{"formula": "CaMg5P4", "sg": "P-3m1", "xc": "MS1", "hole effective mass (harmonic mean over directions) [mₑ]": 0.382}
{"formula": "AgAuTlBiCl₆", "sg": "R3", "xc": "SG4", "hole effective mass (harmonic mean over directions) [mₑ]": 3.911}
{"formula": "Ba₂SrAs₂", "sg": "P3̄m1", "xc": "N12", "remark": "doubtful: the gap is so narrow that the bands may be inverted", "hole effective mass (harmonic mean over directions) [mₑ]": 0.211}
{"formula": "Y₄S₃O₄", "sg": "Amm2", "xc": "r2SCAN+D3(BJ)", "hole effective mass (harmonic mean over directions) [mₑ]": 0.898}